Calculated properties

Q: What does DFT (PBEsol) give for the (0001) surface of KMo3Te3 (P63/m) (9.1 Å film)?
A: The surface energy is 0.85 J/m².